According to r2SCAN+rVV10, BiLa4SbTe2 [P2/m, monoclinic] has an orbital-resolved DOS at EF for La 5d (eV⁻¹ per La atom) of 0.66, an orbital-resolved DOS at EF for La 4f (eV⁻¹ per La atom) of 0.13, an orbital-resolved DOS at EF for Bi 6s (eV⁻¹ per Bi atom) of 0.002, an orbital-resolved DOS at EF for Bi 6p (eV⁻¹ per Bi atom) of 0.094, an orbital-resolved DOS at EF for Sb 5s (eV⁻¹ per Sb atom) of 0.002 and an orbital-resolved DOS at EF for Sb 5p (eV⁻¹ per Sb atom) of 0.078.
According to DFT-r2SCAN, ZrAl2Na2S6 [C2/m, monoclinic] has a hole effective mass along the a axis of 0.35 m_e, a mh* (∥ b) of 1.0 m_e and a mh* (⊥ ab plane) of 32 m_e.